Calculated properties

Calculations on GeOSe (space group P21/c) with r2SCAN+rVV10 yield a Ge root mean square displacement (1D RMSD) at 298 K of 0.113 Å, an O root mean square displacement (1D RMSD) at 298 K of 0.148 Å and a Se root mean square displacement (1D RMSD) at 298 K of 0.151 Å.
Calculations on Nb on W's site in WO(P2O7) (space group C2/m) (in the growth that favours it most) with r2SCAN+rVV10 with HSE06 band edges (remark: further charges may be stable) yield a midgap formation energy of 1.47 eV.
With r2SCAN, we obtain for the 193Ir Mössbauer spectrum of tetragonal Ga3Ir4Zr (space group P4/mmm) a quadrupole splitting ΔEQ of Ir of 1.71 mm/s, an EFG Vzz (Ir) of 10.6 ×10²¹ V/m² and an EFG asymmetry parameter η at the Ir site of 0.55.
With r2SCAN + spin-orbit coupling, we obtain for MnNiIr2 (space group P4/mmm) an orbital moment per Ir atom (M ∥ c) of 0.067 μB and an orbital moment per Ir atom (M ∥ a) of 0.099 μB.
With r2SCAN, we obtain for monoclinic PtNi6Hf2 (space group C2/m) an EFG Vzz (Hf) of 8.50 ×10²¹ V/m², an absolute value of eQV_zz/h at the hafnium nucleus of 693 MHz, a highest zero-field quadrupole resonance frequency of the Hf nuclei of 138 MHz, an EFG Vzz (Pt) of -24.4 ×10²¹ V/m² and an EFG asymmetry parameter η at the Pt site of 0.71.
Calculations on orthorhombic CrWZr (space group Imma) with r2SCAN + spin-orbit coupling yield an anisotropy constant K of 0.011 MJ/m³ and a magnetocrystalline anisotropy energy of 0.0036 meV per magnetic atom.
Calculations on Ge4Te3Se (space group R3m) with r2SCAN+rVV10 yield a Ge root mean square displacement (1D RMSD) at 298 K of 0.118 Å, a Te root mean square displacement (1D RMSD) at 298 K of 0.102 Å and a Se root mean square displacement (1D RMSD) at 298 K of 0.120 Å.
With r2SCAN, we obtain for tetragonal AgBa4 (space group I4/m) an EFG Vzz (Ba) of -3.46 ×10²¹ V/m², an EFG asymmetry parameter η at the Ba site of 0.81, an absolute value of eQV_zz/h at the barium nucleus of 19.8 MHz, a highest zero-field quadrupole resonance frequency of the Ba nuclei of 10.9 MHz, an EFG Vzz (Ag) of -1.08 ×10²¹ V/m² and an EFG asymmetry parameter η at the Ag site of 0.00.